We ran MP2 (Psi4) on H₃Sn–F bond insertion by Al(CH₃) and found that its binding energy of the complex is 29.70 kJ/mol and its reaction energy is -293.47 kJ/mol.
We ran PET-MAD (a learned potential) on Cu in charge state +1 migrating along O-Si⁴⁺-O in amorphous SiO₂ (model B, around site 56, Si-O-Si angles 130° and 130°) and found that its energy change in the hop is 0.282 eV and its migration barrier is 0.288 eV.
We ran the mean of r2SCAN and BEEF-vdW on O on Ni/Cu/Ni(111) (ε = +4.8%) and found that its O adsorption energy at 1/4 ML is -2.82 eV, its O adsorption energy from 1/4 to 1/2 ML is -1.96 eV, its O adsorption energy from 1/2 to 1 ML is -0.457 eV, its upright O vibration at 1/4 ML is 455 cm⁻¹ and its energy of swapping the top two layers under oxygen is 0.38 eV/atom.
When substitutional S on Si site 1 (2 Ti, 2 Ge and 1 Si neighbors) in plane 1 of the amorphous Ti₀.₅₀(Si,Ge)0.50/Si₀.₅Ge₀.₅ interface (sample 10) is calculated with HSE06+SOC, the segregation energy from the bulk is -2.98 eV and the shift of the electron barrier is -0.0346 eV.
When the insertion of Ga(SH) into H3Si-SnH3 is calculated with MP2 (PySCF), the insertion barrier is 90.67 kJ/mol and the reaction energy is -72.69 kJ/mol.
We ran PET-MAD (a learned potential) on a Σ5(310) grain boundary in Cu with a vacancy at the loose site in a 3-fold supercell and found that its segregation energy per defect is 0.0949 eV, its boundary energy is 1.29 J/m² and its excess volume is 0.505 Å.
When O* on strained Pd(111) (ε = -2.5%) is calculated with PET-MAD (a learned potential), the O adsorption energy at 1/4 ML is -2.09 eV, the O adsorption energy from 1/4 to 1/2 ML is -1.32 eV, the O adsorption energy from 1/2 to 1 ML is 0.189 eV and the upright O vibration at 1/4 ML is 486 cm⁻¹.
We ran PET-MAD (a learned potential) on a (11-21) grain boundary in Ru with C in hole 1 and found that its segregation energy per defect is -0.277 eV, its boundary energy is 0.47 J/m² and its excess volume is 0.305 Å.